First-principles data

Q: What does PET-OMat-S (machine-learned potential) give for Pb₆GaBi [R3̄m] (remark: without LO-TO splitting)?
A: The top optical phonon is 63 cm⁻¹.

Task: estimate the SevenNet-0 (machine-learned potential) result for Sn3GeSi2N8 [Pm] (remark: without LO-TO splitting).
Answer: top optical phonon 894 cm⁻¹

Q: What does PBE+U give for KNaFe₂F₇ [Imm2]?
A: The net moment is 0.09 μB per atom.

Task: estimate the MACE-MPA-0 (machine-learned potential) result for LuBiAl₂O₆ [Fm3̄m].
Answer: volume 10.5 Å³ per atom

Q: What does revPBE give for antiperovskite Y₃InC?
A: The energy of formation is -0.60 eV per atom.

Q: What does LDA give for InVAs₂I₂ [Cm] (remark: doubtful)?
A: The density of states within about 0.2 eV of the Fermi level is 0.455 states/eV per atom and the spin polarisation near the Fermi level is 36.33 %.

Q: What does r2SCAN give for YGa₂N₃ [P3m1]?
A: The static permittivity is 12.5.

Task: estimate the MACE-MPA-0 (machine-learned potential) result for RuAg [P6₃/mmc].
Answer: energy of formation 0.54 eV per atom